Simulation summary

[r2SCAN+rVV10] tetragonal SnO2(100)/rhombohedral AlF3(01-12) interface: interfacial work of separation = 1.41 J/m^2, shortest nearest-neighbor distance across the interface = 1.93 Å, interfacial dipole = -2.25 eV
[r2SCAN+rVV10] Fm-3m Pd(100) on R-3m ScAlCO(01-12) (remark: this method failed a lab check: work of separation): interfacial work of separation = 2.15 J/m^2
[r2SCAN+rVV10 with HSE06 band edges] half-Heusler YNiSb(110) deposited on cubic ErAuSn(110) (remark: 4f levels left out): ΔEv (YNiSb relative to ErAuSn) = -0.590 eV, ΔEc (YNiSb relative to ErAuSn) = -0.216 eV
[r2SCAN meta-GGA] ZrTi2O (Cmmm): average volume per atom = 14.8 Å³/atom
[r2SCAN+rVV10] pyrite CoS2(100)/rhombohedral NaInS2(10-14) interface: shortest nearest-neighbor distance across the interface = 2.75 Å, interfacial dipole = 0.218 eV
[a dielectric-dependent hybrid+SOC] K0.5Na0.5TaO3/KTaO3 heterostructure, pseudomorphic on LaScO3(001) (remark: this method failed a lab check: barrier for electrons): ΔEc (KTaO3 relative to K0.5Na0.5TaO3) = -0.0965 eV
[r2SCAN meta-GGA] Sc2AlSi2 (P4/mbm), (310) surface plane: surface energy γ = 1.34 J/m^2
[r2SCAN+rVV10 with HSE06 band edges] P-3m1 La2O3(0001) on P63/mmc MoTe2(0001): ΔEv (La2O3 relative to MoTe2) = -0.822 eV, ΔEc (La2O3 relative to MoTe2) = 3.24 eV
[r2SCAN+rVV10 with HSE06 band edges] tetragonal MgF2(100) deposited on anti-Ruddlesden-Popper Ca4P2O(001): ΔEv (MgF2 relative to Ca4P2O) = -6.10 eV, ΔEc (MgF2 relative to Ca4P2O) = 1.50 eV
[r2SCAN+rVV10] hexagonal Tb(10-11)/tetragonal Zr3Te(101) interface: interfacial work of separation = 2.31 J/m^2, shortest nearest-neighbor distance across the interface = 2.95 Å, contact potential Vc = -0.302 eV
[r2SCAN meta-GGA] LaY2Au3 (Cmmm): formation energy = -0.88 eV per atom
[r2SCAN+rVV10] hexagonal WC(10-10)/cubic antiperovskite Ca3PN(100) interface, coincidence cell 2 (remark: this method failed a lab check: work of separation): interfacial work of separation = 1.94 J/m^2